InPF6 (space group R-3m) / r²SCAN / Vzz(In) 1.13 ×10²¹ V/m² / indium electric field gradient (EFG) asymmetry parameter 0.00 / magnitude of e²qQ/h at the In site 21.1 MHz / highest nuclear quadrupole resonance frequency of indium 3.52 MHz / Vzz(P) -0.068 ×10²¹ V/m² / phosphorus electric field gradient (EFG) asymmetry parameter 0.00
Ba2CaIn2P4 (space group C2/m) / r²SCAN+rVV10 / Vzz(Ba) -2.96 ×10²¹ V/m² / barium electric field gradient (EFG) asymmetry parameter 0.18 / magnitude of e²qQ/h at the Ba site 16.9 MHz / highest nuclear quadrupole resonance frequency of barium 8.50 MHz / Vzz(Ca) 4.60 ×10²¹ V/m² / calcium electric field gradient (EFG) asymmetry parameter 0.05
NaLi2CrCl6 (space group C2/c) / r²SCAN+U / Vzz(Na) 0.43 ×10²¹ V/m² / sodium electric field gradient (EFG) asymmetry parameter 0.79 / magnitude of e²qQ/h at the Na site 1.09 MHz / highest nuclear quadrupole resonance frequency of sodium 0.600 MHz / Vzz(Li) -0.043 ×10²¹ V/m² / lithium electric field gradient (EFG) asymmetry parameter 0.97
NaTlCd2Br6 (space group C2/c) / r²SCAN+rVV10 / Vzz(Cd) 5.18 ×10²¹ V/m² / cadmium electric field gradient (EFG) asymmetry parameter 0.87
LaPdPtSi2 (space group P4/nmm) / r²SCAN / Vzz(La) 4.76 ×10²¹ V/m² / lanthanum electric field gradient (EFG) asymmetry parameter 0.00 / magnitude of e²qQ/h at the La site 23.7 MHz / highest nuclear quadrupole resonance frequency of lanthanum 5.08 MHz / Vzz(Pd) 1.56 ×10²¹ V/m² / palladium electric field gradient (EFG) asymmetry parameter 0.00
CrNi2Pd (space group P4/mmm) / r²SCAN / Vzz(Cr) -0.37 ×10²¹ V/m² / chromium electric field gradient (EFG) asymmetry parameter 0.00 / magnitude of e²qQ/h at the Cr site 1.34 MHz / highest nuclear quadrupole resonance frequency of chromium 0.669 MHz / Vzz(Ni) -0.68 ×10²¹ V/m² / nickel electric field gradient (EFG) asymmetry parameter 0.58
CuHgUI6 (space group C2) / r²SCAN+rVV10 / Vzz(Cu) -3.66 ×10²¹ V/m² / copper electric field gradient (EFG) asymmetry parameter 0.56 / magnitude of e²qQ/h at the Cu site 19.5 MHz / highest nuclear quadrupole resonance frequency of copper 10.2 MHz
Y2GeSe (space group I41/amd) / r²SCAN+rVV10 / Vzz(Se) 2.54 ×10²¹ V/m² / selenium electric field gradient (EFG) asymmetry parameter 0.00